DFT results

Crystal & Symmetry & Functional & Result \\
\hline
TaVSi & P-62m, no. 189 & r²SCAN & interband contribution to ε_2 at 3 eV 16; interband contribution to ε_2 at 5 eV 9.3 \\
C2H7NO2S & P2_1/c, no. 14 & r2SCAN+rVV10 & C 2p PDOS per atom integrated over occupied states 3.3; carbon 2p band centre (filled states only, valence band top at zero) -4.35 eV; H 1s PDOS per atom integrated over occupied states 0.7; hydrogen 1s band centre (filled states only, valence band top at zero) -5.23 eV; O 2p PDOS per atom integrated over occupied states 4.8; oxygen 2p band centre (filled states only, valence band top at zero) -2.68 eV \\